Computed values

tetragonal Cu2CdO4 (I4_1/amd); r2SCAN; electron density of states mass: 5.5 m_e; effective density of conduction states at 300 K: 3.2e+20 per cm³; distance to the next conduction band: 0.00 eV; hole mass: 3.5 m_e; hole density of states mass: 6.5 m_e; effective density of valence states at 300 K: 4.1e+20 per cm³
triclinic V4O3F9 (P1); r2SCAN+U; electron density of states mass: 12 m_e; effective density of conduction states at 300 K: 1e+21 per cm³; distance to the next conduction band of its spin: 0.05 eV; distance to the conduction bottom of the other spin: 0.79 eV; hole mass: 4.3 m_e; hole density of states mass: 7.9 m_e
monoclinic Cs2ThBr4Cl2 (C2/m); r2SCAN+rVV10; electron density of states mass: 20 m_e; effective density of conduction states at 300 K: 2.2e+21 per cm³; distance to the next conduction band: 0.15 eV; hole mass: 1.7 m_e; hole density of states mass: 3.3 m_e; effective density of valence states at 300 K: 1.5e+20 per cm³
trigonal Cs3Ca2PuCl9 (P-3m1); r2SCAN+rVV10; electron density of states mass: 1.6 m_e; effective density of conduction states at 300 K: 5e+19 per cm³; distance to the next conduction band of its spin: 0.00 eV; hole density of states mass: 18 m_e; effective density of valence states at 300 K: 1.9e+21 per cm³; distance to the next valence band of its spin: 0.00 eV
La10MgTi7O30 (P3); r2SCAN; electron density of states mass: 8.5 m_e; effective density of conduction states at 300 K: 6.3e+20 per cm³; distance to the next conduction band: 0.00 eV; hole mass: 4.2 m_e; hole density of states mass: 6.6 m_e; effective density of valence states at 300 K: 4.3e+20 per cm³
triclinic C6H9ClN2O6P2 (P-1); r2SCAN+rVV10; electron density of states mass: 9.8 m_e; effective density of conduction states at 300 K: 7.7e+20 per cm³; distance to the next conduction band: 0.21 eV; hole mass: 5.7 m_e; hole density of states mass: 5.4 m_e; effective density of valence states at 300 K: 3.1e+20 per cm³
KPbCl3 (Cmcm); r2SCAN+rVV10; electron density of states mass: 0.86 m_e; effective density of conduction states at 300 K: 2e+19 per cm³; distance to the next conduction band: 0.04 eV; hole mass: 0.99 m_e; hole density of states mass: 1.6 m_e; effective density of valence states at 300 K: 4.9e+19 per cm³
orthorhombic La2AcGaN4 (Cmcm); r2SCAN; electron density of states mass: 0.46 m_e; effective density of conduction states at 300 K: 8e+18 per cm³; distance to the next conduction band: 0.45 eV; hole mass: 2.6 m_e; hole density of states mass: 6.2 m_e; effective density of valence states at 300 K: 3.9e+20 per cm³
tetragonal CaAu2F12 (P-4m2); r2SCAN+rVV10; electron density of states mass: 2.8 m_e; effective density of conduction states at 300 K: 1.1e+20 per cm³; distance to the next conduction band: 0.00 eV; hole mass: 4.5 m_e; hole density of states mass: 10 m_e; effective density of valence states at 300 K: 8.2e+20 per cm³
triclinic CuMn2(PO4)3 (P-1); r2SCAN+U; electron density of states mass: 4.9 m_e; effective density of conduction states at 300 K: 2.7e+20 per cm³; distance to the next conduction band of its spin: 0.60 eV; distance to the conduction bottom of the other spin: 1.88 eV; hole mass: 29 m_e; hole density of states mass: 9.7 m_e
monoclinic Ca3In2P4 (C2/c); r2SCAN; electron density of states mass: 2.3 m_e; effective density of conduction states at 300 K: 8.6e+19 per cm³; distance to the next conduction band: 0.09 eV; hole mass: 0.38 m_e; hole density of states mass: 0.41 m_e; effective density of valence states at 300 K: 6.7e+18 per cm³
Zn4P6N12S (I-43m); r2SCAN; electron density of states mass: 0.83 m_e; effective density of conduction states at 300 K: 1.9e+19 per cm³; distance to the next conduction band: 0.28 eV; hole mass: 2.8 m_e; hole density of states mass: 9.0 m_e; effective density of valence states at 300 K: 6.8e+20 per cm³
monoclinic La2YScO6 (P2_1/c); r2SCAN; electron density of states mass: 2.0 m_e; effective density of conduction states at 300 K: 6.9e+19 per cm³; distance to the next conduction band: 0.26 eV; hole mass: 3.1 m_e; hole density of states mass: 6.9 m_e; effective density of valence states at 300 K: 4.5e+20 per cm³
Gd3U2O10 (Cm); r2SCAN+U; electron density of states mass: 4.9 m_e; effective density of conduction states at 300 K: 2.7e+20 per cm³; distance to the next conduction band of its spin: 0.06 eV; distance to the conduction bottom of the other spin: 0.23 eV; hole mass: 21 m_e; hole density of states mass: 14 m_e
monoclinic sodium hydrazinidoborane (NaBN2H6) (P2_1/c); r2SCAN; electron density of states mass: 2.2 m_e; effective density of conduction states at 300 K: 8.4e+19 per cm³; distance to the next conduction band: 0.35 eV; hole mass: 10 m_e; hole density of states mass: 14 m_e; effective density of valence states at 300 K: 1.4e+21 per cm³
InGeSbO6 (P42nm); r2SCAN; electron density of states mass: 0.23 m_e; effective density of conduction states at 300 K: 2.7e+18 per cm³; distance to the next conduction band: 2.49 eV; hole mass: 1.7 m_e; hole density of states mass: 1.6 m_e; effective density of valence states at 300 K: 5.2e+19 per cm³
trigonal BiRuSbO6 (P-31c); r2SCAN; electron density of states mass: 9.5 m_e; effective density of conduction states at 300 K: 7.3e+20 per cm³; distance to the next conduction band of its spin: 0.18 eV; hole mass: 3.3 m_e; hole density of states mass: 4.8 m_e; effective density of valence states at 300 K: 2.6e+20 per cm³
AgCrTe2 (R3m); r2SCAN+rVV10; electron density of states mass: 4.4 m_e; effective density of conduction states at 300 K: 2.3e+20 per cm³; distance to the next conduction band of its spin: 0.44 eV; hole mass: 0.52 m_e; hole density of states mass: 0.83 m_e; effective density of valence states at 300 K: 1.9e+19 per cm³
monoclinic Sn3GeO5 (P2_1); r2SCAN; electron density of states mass: 1.4 m_e; effective density of conduction states at 300 K: 4.2e+19 per cm³; distance to the next conduction band: 0.18 eV; hole mass: 0.90 m_e; hole density of states mass: 0.89 m_e; effective density of valence states at 300 K: 2.1e+19 per cm³
Cs3UI2Cl6 (C2/m); r2SCAN+U; electron density of states mass: 13 m_e; effective density of conduction states at 300 K: 1.1e+21 per cm³; distance to the next conduction band of its spin: 0.00 eV; distance to the conduction bottom of the other spin: 0.48 eV; hole mass: 6.9 m_e; hole density of states mass: 5.2 m_e
triclinic C19H30I2N5Rh (P1); r2SCAN+rVV10; electron density of states mass: 10 m_e; effective density of conduction states at 300 K: 8.4e+20 per cm³; distance to the next conduction band: 0.29 eV; hole mass: 15 m_e; hole density of states mass: 8.4 m_e; effective density of valence states at 300 K: 6.1e+20 per cm³
orthorhombic iodyl fluoride (IO2F) (P2_12_12_1); r2SCAN+rVV10; electron density of states mass: 1.7 m_e; effective density of conduction states at 300 K: 5.8e+19 per cm³; distance to the next conduction band: 0.00 eV; hole mass: 2.3 m_e; hole density of states mass: 3.6 m_e; effective density of valence states at 300 K: 1.7e+20 per cm³
triclinic BaAgCr2O8 (P-1); r2SCAN; electron density of states mass: 16 m_e; effective density of conduction states at 300 K: 1.6e+21 per cm³; distance to the next conduction band of its spin: 0.11 eV; hole density of states mass: 15 m_e; effective density of valence states at 300 K: 1.5e+21 per cm³; distance to the next valence band of its spin: 0.09 eV
Y4N2Te2Se (C2/m); r2SCAN; electron density of states mass: 1.0 m_e; effective density of conduction states at 300 K: 2.5e+19 per cm³; distance to the next conduction band: 1.47 eV; hole mass: 0.36 m_e; hole density of states mass: 0.97 m_e; effective density of valence states at 300 K: 2.4e+19 per cm³
rhombohedral Na6UO6 (R-3); r2SCAN; electron density of states mass: 37 m_e; effective density of conduction states at 300 K: 5.7e+21 per cm³; distance to the next conduction band: 0.77 eV; hole mass: 5.8 m_e; hole density of states mass: 18 m_e; effective density of valence states at 300 K: 2e+21 per cm³
monoclinic TlInGa2I4 (P2/m); r2SCAN+rVV10; electron density of states mass: 0.50 m_e; effective density of conduction states at 300 K: 8.9e+18 per cm³; distance to the next conduction band: 0.00 eV; hole mass: 0.27 m_e; hole density of states mass: 0.30 m_e; effective density of valence states at 300 K: 4.1e+18 per cm³
triclinic C18H20N4 (P-1); r2SCAN+rVV10; electron density of states mass: 3.4 m_e; effective density of conduction states at 300 K: 1.5e+20 per cm³; distance to the next conduction band: 0.06 eV; hole mass: 5.0 m_e; hole density of states mass: 11 m_e; effective density of valence states at 300 K: 9.1e+20 per cm³
hexagonal GdHoH2I4 (P-6m2); r2SCAN+rVV10; electron density of states mass: 25 m_e; effective density of conduction states at 300 K: 3.2e+21 per cm³; distance to the next conduction band of its spin: 0.00 eV; hole mass: 1.2 m_e; hole density of states mass: 2.1 m_e; effective density of valence states at 300 K: 7.4e+19 per cm³
trigonal KTlHgF6 (P312); r2SCAN; electron density of states mass: 0.71 m_e; effective density of conduction states at 300 K: 1.5e+19 per cm³; distance to the next conduction band: 2.90 eV; hole mass: 15 m_e; hole density of states mass: 14 m_e; effective density of valence states at 300 K: 1.3e+21 per cm³
KAgSO4 (P63); r2SCAN; electron density of states mass: 0.60 m_e; effective density of conduction states at 300 K: 1.2e+19 per cm³; distance to the next conduction band: 0.92 eV; hole mass: 3.0 m_e; hole density of states mass: 13 m_e; effective density of valence states at 300 K: 1.2e+21 per cm³
tetragonal Ba2SeO5 (I4mm); r2SCAN; electron density of states mass: 0.67 m_e; effective density of conduction states at 300 K: 1.4e+19 per cm³; distance to the next conduction band: 1.83 eV; hole mass: 6.0 m_e; hole density of states mass: 6.0 m_e; effective density of valence states at 300 K: 3.7e+20 per cm³
monoclinic NH4GaBP2O8(OH) (P2_1/c); r2SCAN; electron density of states mass: 0.53 m_e; effective density of conduction states at 300 K: 9.6e+18 per cm³; distance to the next conduction band: 1.41 eV; hole mass: 4.2 m_e; hole density of states mass: 12 m_e; effective density of valence states at 300 K: 1e+21 per cm³